DFT results

Compound & Symmetry & Functional & Remark & Result \\
\hline
CoIBr & Cc & r2SCAN+U & - & largest atomic moment 2.57 μB; magnetisation 0.00 T; lead of parallel spins over the best other order -27 meV per magnetic atom \\
CsReBr$_{4}$ & C2/c & r2SCAN+rVV10 & - & largest atomic moment 2.46 μB; magnetisation 0.00 T; lead of parallel spins over the best other order -112.8 meV per magnetic atom \\
VCl$_{2}$F$_{2}$ & I4/mmm & r2SCAN+rVV10 & - & largest atomic moment 0.89 μB; magnetisation 0.00 T; lead of parallel spins over the best other order -39 meV per magnetic atom \\
DyScGe & I4/mmm & r2SCAN meta-GGA & 4f moments left out & largest atomic moment 0.26 μB; magnetisation 0.14 T; size of the spin polarisation at Fermi level 50 %; lead of parallel spins over the best other order 23 meV per magnetic atom \\